When a pair of neutral C and I atoms in vacuum (lowest electronic state found, head-on collision, by centre-of-mass energy) is calculated with scalar-relativistic LDA (remark: not checked against measurements), the distance of closest approach (at 1 eV) is 1.511 Å, the distance of closest approach (at 3 eV) is 1.455 Å, the distance of closest approach (at 10 eV) is 1.330 Å, the distance of closest approach (at 30 eV) is 1.151 Å, the distance of closest approach (at 100 eV) is 0.893 Å and the distance of closest approach (at 300 eV) is 0.653 Å.

We ran scalar-relativistic LDA on a pair of neutral As and Os atoms in vacuum (lowest electronic state found, head-on collision, by centre-of-mass energy) (remark: not checked against measurements) and found that its distance of closest approach (at 1000 eV) is 0.672 Å and its distance of closest approach (at 3000 eV) is 0.498 Å.

When the Sr–Sr pair (neutral atoms, isolated) (lowest electronic state found, head-on collision, by centre-of-mass energy) is calculated with scalar-relativistic CCSD(T) (remark: not checked against measurements), the distance of closest approach (at 1 eV) is 3.286 Å, the distance of closest approach (at 3 eV) is 2.641 Å, the distance of closest approach (at 10 eV) is 1.974 Å, the distance of closest approach (at 30 eV) is 1.578 Å, the distance of closest approach (at 100 eV) is 1.208 Å and the distance of closest approach (at 300 eV) is 0.908 Å.

We ran scalar-relativistic MP2 on an isolated pair of neutral Ru and Tl atoms (lowest electronic state found, head-on collision, by centre-of-mass energy) (remark: not checked against measurements; lacks spin-orbit coupling, which matters here; less sure, as one determinant describes the pair poorly) and found that its distance of closest approach (at 30 eV) is 1.523 Å.